Computed values

- rubidium cadmium bromide (RbCdBr3) (#62): r2SCAN and r2SCAN+rVV10 low-frequency dielectric constant 7
- cadmium sulfate (CdSO4) (#63), n-type carriers: r2SCAN + spin-orbit coupling Seebeck coefficient at room temperature and a carrier concentration of 1e+18 cm⁻³ -389 μV/K, Seebeck coefficient at room temperature and a carrier concentration of 1e+19 cm⁻³ -199 μV/K, Seebeck coefficient at room temperature and a carrier concentration of 1e+20 cm⁻³ -62 μV/K